Calculated properties

crystal & space group & system & method & result \\
\hline
FeRhPd & P4/nmm & (100) surface, 6.7 Å film & DFT (LDA) & density of states N(E) averaged over approximately EF ± 0.2 eV 1.214 states/eV per atom; spin polarization around the Fermi energy -11.11 %; highest spin moment of any atom 3.146 Bohr magnetons \\
(11-20)-oriented CoPt2Ni2Si4 surface & P3m1 & thickness t = 7.8 Å & DFT (r2SCAN) & density of states N(E) averaged over approximately EF ± 0.2 eV 0.600 states/eV per atom \\